DFT results

[r²SCAN molecular dynamics] H-terminated Si₀.₅Ge₀.₅(100)-(2×1) (one H per dimer atom), recoil ejection of SiH from the surface, kick 50° from the outward normal at a random open azimuth to the group SiH as a whole, which has 3 Si-Ge bonds to the surface and whose Si lies 1.47 Å below the highest atom, 1.22 nm² cell at 0 K (remark: not checked against measurements): outward kinetic energy left to the SiH2 once it has escaped (estimated after a recoil of 8.626 eV) = 0.19 eV, outward kinetic energy left to the SiH2 once it has escaped (estimated after a recoil of 9.1 eV) = 0.13 eV, outward kinetic energy left to the SiH once it has escaped (estimated after a recoil of 9.6 eV) = 0.32 eV, outward kinetic energy left to the SiH2 once it has escaped (estimated after a recoil of 12.6 eV) = 0.94 eV, outward kinetic energy left to the SiH2 once it has escaped (estimated after a recoil of 14.66 eV) = 1.50 eV